Simulation summary

When a Nb₃Pb/AlN(0001) Schottky junction is calculated with r²SCAN, the γ_int is 2.14 J m-2. When a C₄₉-TiSi₂/AlGaN₂(101̄0) Schottky junction is calculated with r²SCAN, the γ_int is 1.33 J m-2. We ran r²SCAN on a TaIr₃/3C-SiC(001) Schottky junction and found that its γ_int is 1.89 J m-2. When a ScPt₃/Ge(001) Schottky junction is calculated with r²SCAN, the γ_int is 0.21 J m-2. We ran r²SCAN on IrSi on Si(110), with segregated Bi and found that its γ_int is 1.33 J m-2. We ran r²SCAN on a RhPb₂/6H-SiC(0001) Schottky junction and found that its γ_int is 1.18 J m-2. When a LaPb₃/c-BN(110) Schottky junction is calculated with r²SCAN, the γ_int is 2.73 J m-2. When CoGa3 on GaAs(001) is calculated with r²SCAN, the γ_int is 0.95 J m-2. When an Al/ZnSe(001) Schottky junction is calculated with r²SCAN, the γ_int is 0.45 J m-2. We ran r²SCAN on a NbS/SiGe(110) Schottky junction and found that its γ_int is 0.68 J m-2. When an YSb/AlN(101̄0) Schottky junction is calculated with r²SCAN, the γ_int is 1.99 J m-2. When an ErSi/Si(110) Schottky junction, with Be segregated at the interface is calculated with r²SCAN, the γ_int is 1.01 J m-2. We ran r²SCAN on a LaPt₅/4H-SiC(0001̄) Schottky junction and found that its γ_int is 0.20 J m-2. When a TaPt₂/InAlP₂(110) Schottky junction is calculated with r²SCAN, the γ_int is 0.79 J m-2. We ran r²SCAN on an Au₃In/InGaAs₂(110) Schottky junction and found that its γ_int is 0.28 J m-2. We ran r²SCAN on a VGe₂/SiGe(001) Schottky junction and found that its γ_int is 1.11 J m-2.